Calculated properties

1. InAl2P2As in #156, Se(P) (next to 3 Al and 1 In), 12.5% Se substitution: PBE0 calculated highest occupied to lowest unoccupied eigenvalue gap 0.000 eV
2. 21R-silicon carbide, B(C) (site 5 of 7), 14.3% B substitution: DFT-PBEsol calculated highest occupied to lowest unoccupied eigenvalue gap 0.000 eV
3. Al6As5Sb in #156, Ge(As) (site 2 of 5), 20% Ge substitution: r2SCAN0 calculated highest occupied to lowest unoccupied eigenvalue gap 0.000 eV
4. W2MoSi6 in #21: mBJ calculated highest occupied to lowest unoccupied eigenvalue gap 0.000 eV
5. GeSi5 in P3m1, neutral H interstitial, 24-atom cell: PBE+D2 (remark: doubtful: the moment doesn't fit the electron count, so bands are partly filled on this k-mesh) calculated highest occupied to lowest unoccupied eigenvalue gap 0.000 eV
6. hexagonal-diamond germanium, Sn(Ge), on 1 of 36 sublattice sites: DFT-PBEsol calculated highest occupied to lowest unoccupied eigenvalue gap 0.000 eV
7. TaNbP2 in Imm2, neutral Nb-on-Ta antisite, under -2% of biaxial strain in the (001) plane ({001} on the underlying tetragonal axes), 36-atom cell: DFT-PBE calculated highest occupied to lowest unoccupied eigenvalue gap 0.000 eV
8. In3GaP2As2 in #115, Sn(Ga), on 1 of 4 sublattice sites: PBE+D3 calculated highest occupied to lowest unoccupied eigenvalue gap 0.000 eV
9. Ga4TeSe3 in P3m1, neutral Ga-on-Te antisite, 32-atom cell: r2SCAN+rVV10 calculated highest occupied to lowest unoccupied eigenvalue gap 0.000 eV
10. TiSn2Se6 in #164: rev-vdW-DF2 calculated highest occupied to lowest unoccupied eigenvalue gap 0.000 eV
11. stannous bromide (SnBr2) in #62, neutral V(Sn), supercell of 24 atoms: HSE06@PBE calculated highest occupied to lowest unoccupied eigenvalue gap 1.793 eV
12. GeSi2 in #156, neutral V(Si) (site 6 of 8), supercell of 36 atoms: DFT-PBEsol calculated highest occupied to lowest unoccupied eigenvalue gap 0.000 eV
13. SnSi2CGe2 in #156, N(C), on 1 of 4 sublattice sites: DFT-PBEsol calculated highest occupied to lowest unoccupied eigenvalue gap 0.000 eV
14. In8RuP6As3 in Cm, close pair: DFT-PBE calculated highest occupied to lowest unoccupied eigenvalue gap 0.000 eV
15. α-iron trifluoride, neutral Kr(i), supercell of 32 atoms: DFT-PBEsol (remark: not the ground state; doubtful) calculated highest occupied to lowest unoccupied eigenvalue gap 0.130 eV
16. SnSSe in #164, neutral Sn(i), supercell of 24 atoms: PBE+D3(BJ) calculated highest occupied to lowest unoccupied eigenvalue gap 0.000 eV
17. SnGeSSe3 in #156, neutral S(i), supercell of 24 atoms: r2SCAN+D3(BJ) calculated highest occupied to lowest unoccupied eigenvalue gap 0.000 eV
18. Cs2AgYCl6 in #225, Ce(Y), on 1 of 4 sublattice sites: hybrid DFT (HSE06) calculated highest occupied to lowest unoccupied eigenvalue gap 4.691 eV, net μ_spin per cell 1 μB, maximum site-projected spin moment 0.984 μB
19. inverse perovskite Sr3PbO, neutral V(O), supercell of 40 atoms: DFT-PBEsol calculated highest occupied to lowest unoccupied eigenvalue gap 0.000 eV
20. CdHgSSe in #25, neutral Se(Hg), supercell of 32 atoms: DFT (r2SCAN) calculated highest occupied to lowest unoccupied eigenvalue gap 0.080 eV
21. Ge3Si3N8 in #146, C(N) (next to 2 Ge and 1 Si), on 1 of 16 sublattice sites: LAK calculated highest occupied to lowest unoccupied eigenvalue gap 1.945 eV
22. rhenium nitride tetrachloride (ReNCl4) in #79, neutral V(Re), supercell of 24 atoms: HSE06@PBE calculated highest occupied to lowest unoccupied eigenvalue gap 1.075 eV, net μ_spin per cell 1 μB, maximum site-projected spin moment 0.247 μB
23. dicopper oxide (Cu2O) in #134, F(O), (001)-oriented, in-plane biaxial strain of +0.8%, 1 of 8 sites doped: DFT-PBEsol calculated highest occupied to lowest unoccupied eigenvalue gap 0.000 eV
24. 2H-tin(IV) sulfide, P(S), biaxial ε∥ = -1.6% on (0001), 5.56% P: PBE0 calculated highest occupied to lowest unoccupied eigenvalue gap 1.245 eV, net μ_spin per cell 1 μB, maximum site-projected spin moment 0.356 μB
25. CdHgS2 in #156, Br(S) (next to 3 Cd and 1 Hg), 25% Br substitution: DFT-PBE calculated highest occupied to lowest unoccupied eigenvalue gap 0.000 eV
26. Sn2GeSe6 in P-31m: rev-vdW-DF2 calculated highest occupied to lowest unoccupied eigenvalue gap 0.191 eV
27. Ge5Si in #119, Al(Si), on 1 of 5 sublattice sites: revPBE calculated highest occupied to lowest unoccupied eigenvalue gap 0.000 eV
28. Zn2STe in #156, Al(Zn) (next to 4 Te), 25% Al substitution: DFT-PBEsol calculated highest occupied to lowest unoccupied eigenvalue gap 0.000 eV
29. CuAu-ordered InGaSb2 in #115, Ru(Ga), on 1 of 8 sublattice sites: DFT-PBE (remark: doubtful: the moment doesn't fit the electron count, so bands are partly filled on this k-mesh) calculated highest occupied to lowest unoccupied eigenvalue gap 0.000 eV
30. Al4N3P in #215, neutral N(P), supercell of 64 atoms: optB86b-vdW calculated highest occupied to lowest unoccupied eigenvalue gap 0.043 eV
31. Li4H8O4Br3Cl in #6, Ni(Li) (site 3 of 3), 25% Ni substitution: revTPSS calculated highest occupied to lowest unoccupied eigenvalue gap 0.000 eV
32. K2SnGeSb2 in #156, Bi(Sn) (site 1 of 2), on 1 of 8 sublattice sites: DFT (LDA) calculated highest occupied to lowest unoccupied eigenvalue gap 0.000 eV